## Q³ α-cristobalite SiO2(101) surface (4.9 SiOH nm⁻²), band of the C-N stretch of N bonded to C and Mo (mixed with the Mo-N stretch of N bonded to C and Mo; the higher in wavenumber of 2 such; one mode per cell) at the reacting site after the step O-H* + Mo(NtBu)2(NMe2)2 → O-Mo(NtBu)2(NMe2)* + HNMe2, 1.6 nm² supercell
r2SCAN+rVV10 results
remark: not checked against measurements; the product may have lower forms
infrared intensity (per cell, field normal to the surface): 9.0 km/mol